Calculated properties

free-standing (101) slab of tetragonal (P42/nmc) ZrO₂ with 6 cation layers, orientation indexed to a 3.6 × 3.6 × 5.2 Å cell, each surface covered with 2 H₂O, 2 substitutional Y at Zr sites with 1 vacant O site in each 45 Å² lateral cell, dopants in the middle of the slab
functional: LDA on r2SCAN+rVV10 geometries
remark: not checked against measurements; sensitive to the arrangement of H
absolute change on doping in the vacuum-level difference between the two faces: 0.33 eV